Crystal; Symmetry; System; Method; Remark; Result
ZrHf2ScN4; P2/m; neutral zirconium vacancy (V_{Zr}), 32-atom cell, from the pure elements; DFT-PBEsol; -; formation energy 3.36 eV
Ti3Nb2C5; R-3m; neutral carbon vacancy (V_{C}) (site 3 of 3), 40-atom cell; DFT-PBEsol; -; density of states within about 0.4 eV of the Fermi level 0.301 states/eV per atom
RuFe3Y2As2P2; C2; -; hybrid DFT (HSE06); -; volume 14.8 Å³ per atom
SnZn8Cu4; C2/m; neutral copper-on-zinc antisite (Cu_{Zn}) (10-fold site), 26-atom cell, from the pure elements; r2SCAN+D3(BJ); -; formation energy -0.02 eV
Pd2Au3Sn2; C2/m; (110) surface, 9.8 Å film; DFT-PBEsol; -; density of states within about 0.2 eV of the Fermi level 0.447 states/eV per atom
AlMoTiN; P6_3mc; vanadium incorporated on the molybdenum sublattice, 1 in 8; DFT (r2SCAN); -; "lattice constant a 2.963 Å; lattice constant c 13.54 Å; mean distance from the doped site to its 3 nearest neighbours 2.010 Å; change in volume per atom -0.518 %"
RhMnLaGe2; I-4m2; neutral rhodium vacancy (V_{Rh}), 30-atom cell; DFT-PBEsol; -; "mean outward shift of the defect site's first shell of neighbours -0.205 Å; largest shift of a host atom 0.207 Å"
AuAs2F12; P-1; chlorine incorporated on the fluorine sublattice (Cl_{F}) (site 5 of 6), 1 in 24; HSE06+D3(BJ); -; density of states within about 0.4 eV of the Fermi level 0.020 states/eV per atom
Ni4Pd5(001); Immm; 10.8 Å film; DFT-PBEsol; -; magnetic moment 0.53 μB per atom
Ti2CO; -; (110)-oriented film, about 8 Å thick, with Ni for the outermost Ti; rev-vdW-DF2; -; work function 5.40 eV
MgCd3Se4; P3m1; -; r2SCAN+D4; -; "theoretical widest gap near the Fermi level 1.474 eV; theoretical gap between filled and empty levels 1.474 eV"
Bi2MnTi4(100); I4/mcm; 10.4 Å film; rMS-RPBEl; -; "density of states within about 0.2 eV of the Fermi level 0.721 states/eV per atom; spin polarisation near the Fermi level 28.36 %; largest spin moment on one atom 0.409 μB"
SnMgO2; Pmm2; two-dimensional structure, 1 layer; DFT (LDA); -; formation energy -2.05 eV per atom
Co4NbZr; F-43m; neutral niobium vacancy (V_{Nb}), 24-atom cell, from the pure elements; hybrid DFT (HSE06); doubtful: it includes the strain energy of another functional's geometry; formation energy -0.24 eV
Ni3Sb; I4/mmm; (100) surface, 9.2 Å film; EV93; -; work function 4.07 eV
Ni6Pd6Fe2CoMn; I4mm; -; PET-OMat-S (machine-learned potential); -; bulk modulus 126 GPa